| compound | functional | remark | barrier height from the adsorbed reactant to the transition state [eV] | apparent activation energy relative to the gas-phase reactant [eV] |
|---|---|---|---|---|
| H-transfer step from adsorbed CH₃CHCH₂ to the Ir(111) surface, CH₃CHCH₂* → CH₃CHCH* + H* | optB88-vdW//rev-vdW-DF2 | the same calculation in rev-vdW-DF2 missed its lab check | 0.37 | -0.97 |